Computed values

Compound	System	Method	Remark	Result
bare Mo(110)	band of the wag of H bonded to Mo and Si (mixed with the motion of the slab's own bonds; one mode per cell) at the reacting site after the step Si2H6 → SiH3* + SiH3*, 1.1 nm² cell	r²SCAN+rVV10	the product may have lower forms	contrib. of named motion to band 73 %
(0001)-oriented β-Si3N4 with 6.0 F per nm² and 6.0 NH per nm²	Cl atom (bonded to Hf; one of 4 alike) of intact adsorbed HfCl4, at a coverage of 0.67/nm²	HSE06 ΔSCF on r²SCAN+rVV10 geometries	not checked against measurements	chemical shift ΔEb of the chlorine 2p3/2 binding energy relative to chlorine bonded to hafnium in HfCl4 vapour -1.44 eV
one Au adatom on strained Cu(100) (εxx = εyy = +3%)	-	RPBE	the same calculation in r2SCAN+rVV10 missed its lab check on metal adatoms	energy change on adsorbing an isolated atom on the surface (negative if bound) -2.725 eV
CHCHCHC adsorbed on Ru/Si-terminated CsCl-type RuSi(110) precovered with 14.4 Si per nm²	0.97 nm² of surface per periodic cell	rev-vdW-DF2	this method missed its lab check on clean surfaces; the surface itself rearranges	formation energy relative to CH4(g) and H2(g) 4.72 eV; change in adsorption energy relative to the clean surface (positive = weaker binding) -0.33 eV
reconstructed bare monoclinic HfO2(001) with O then replaced by 2 F at 0.9 per nm²	recoil ejection of HfF from the surface, Hf at z_top − 1.42 Å (z_top = highest atom), HfF kicked as one unit along the outward normal with its shared ligands, bonded to the surface via 6 Hf-O and 1 F-Hf, A = 1.06 nm², T = 0 K, 23.85 eV recoil, single trajectory	r²SCAN molecular dynamics	-	emission angle θ with respect to the surface normal as the HfFO2 comes clear 56 degrees; E_trans,∥(HfFO2) on clearing the surface 1.56 eV; rovibrational kinetic energy of HfFO2 as it clears the surface 0.62 eV; substrate kinetic energy as HfFO2 escapes from the surface 3.38 eV; maximum displacement magnitude among slab atoms when the HfFO2 has just cleared the surface 1.19 Å
O-covered Ir(111) (0.25 ML, fcc sites, 2×2)	C atom (in C7H9; bonded to 2 H and 2 C) of the adsorbed product of the step Ru(EtCp)2 → Ru(EtCp)* + EtCp*, at a coverage of 0.98/nm²	r²SCAN+rVV10	the product may have lower forms	bond length d(C-H) 1.10 Å; smallest bond length d(C–C) 1.49 Å; d_max(C–C) 1.53 Å; vertical position with respect to the top non-H surface atom prior to adsorption 2.3 Å
a-Al2O3-coated a-InGaZn4O7	O atom (bonded to 1 Al at 1.72 Å and 2 Zn at 1.89 to 1.90 Å; bonded to the added Zn; 0.3 Å into the amorphous InGaZn4O7 from the interface) at Zn on Al's site (charge -1; 0.2 Å into the amorphous InGaZn4O7 from the interface) in a stack	PBEsol ΔSCF on HSE06 geometries	atoms' shifts narrowly missed their lab check; one small model of the interface	O 1s XPS peak shift toward higher binding energy from the average position inside the amorphous InGaZn4O7 before the defect is introduced -0.52 eV; initial-state part of ΔEB(O 1s) w.r.t. the mean EB of interior sites in amorphous InGaZn4O7 with the defect absent -1.35 eV; final-state term in ΔEB(O 1s), taking the interior mean of the defect-free amorphous InGaZn4O7 as zero 0.83 eV
clean rutile SnO2 (110) surface	ordered monolayer of the thiol C11H25NS (R-SH → RS* + H*, R = 11-aminoundecyl, H* on a surface anion), grafting density 3.11 molecules/nm², 2 per simulation cell	optB88-vdW on rev-vdW-DF2 geometries	not checked against measurements; sensitive to the slab's thickness	average reaction energy per adsorbate (uncoated surface and gas as reference, negative = favourable) -3.16 eV